Computed values

VMn$_{3}$ intermetallic (space group Pm$\bar{3}$m, #221)
functional: r2SCAN meta-GGA
density of states within about 0.2 eV of the Fermi energy: 1.383 states/eV per atom
⟨v$_{F}$⟩: 3.646 10⁵ m/s